r²SCAN+rVV10 on r²SCAN geometries predicts that (0001) cleavage of SiC (P63mc, hexagonal) (6H, interlayer spacing 1.89 Å at the cut, complementary Si- and C-terminated faces) (remark: not checked against measurements) has a σ_max of the rigid traction–separation curve (estimated at the r²SCAN peak position) of 58.3 GPa.
r²SCAN+rVV10 on r²SCAN geometries predicts that (10-11) cleavage of LiNbO3 (R3c, rhombohedral) (LiNbO3 prototype, corrugated fracture plane with 0.60 Å of interlocking, O termination on both faces) (remark: not checked against measurements; this cut was chosen for its relaxed work, and a flat one may break fewer bonds) has a σ_max of the rigid traction–separation curve (estimated at the r²SCAN peak position) of 28.5 GPa.
r2SCAN predicts that (110) cleavage of TaN (Fm-3m, cubic) (cleaved between atomic layers 1.55 Å apart, each surface terminated by both Ta and N) (remark: not checked against measurements; in r2SCAN the structure is unstable, or nearly so, even before it's strained; r2SCAN probably overstates the clean faces' magnetism) has a maximum traction under rigid separation of 38.2 GPa and an opening displacement at peak traction of 0.49 Å.